{"formula": "Ruddlesden–Popper SnCs2I2Cl2", "xc": "r2SCAN+rVV10", "elastic stiffness C11 [GPa]": 42.3, "elastic stiffness C12 [GPa]": 10.5, "elastic stiffness C13 [GPa]": 5.9, "elastic stiffness C33 [GPa]": 32.2, "elastic stiffness C44 [GPa]": 2.3, "elastic stiffness C66 [GPa]": 9.1}
{"formula": "Al4Pt3MgLa2", "sg": "P-4m2, No. 115", "xc": "DFT (r2SCAN)", "nearest-neighbour Pt–Al distance [angstrom]": 2.50, "nearest-neighbour Mg–Al distance [angstrom]": 2.66, "nearest-neighbour La–Pt distance [angstrom]": 3.30}
{"formula": "ThRb3Br7", "sg": "Cm, No. 8", "xc": "r2SCAN+rVV10", "E_form [eV per atom]": -1.98}
{"formula": "Tc2SrBa2N6", "sg": "C2/m, No. 12", "xc": "DFT (r2SCAN)", "average volume per atom [Å³ per atom]": 19.1}
{"formula": "Pt5LaSi3", "sg": "Cmcm, No. 63", "xc": "DFT (r2SCAN)", "450 nm reflectance [%]": 42, "550 nm reflectance [%]": 47, "633 nm reflectance [%]": 49, "650 nm reflectance [%]": 49}
{"formula": "Cu2NiMg8", "sg": "C2/m, No. 12", "xc": "DFT (r2SCAN)", "absorptive part of the interband relative permittivity at 3 eV": 6.7, "absorptive part of the interband relative permittivity at 5 eV": 1.9}
{"formula": "PtRbH2Cl8", "sg": "P-1, No. 2", "xc": "hybrid DFT (HSE06)", "calculated energy band gap [eV]": 1.30}
{"formula": "SrPt2GaAl", "sg": "I-4m2", "xc": "DFT (r2SCAN)", "K0 [GPa]": 100}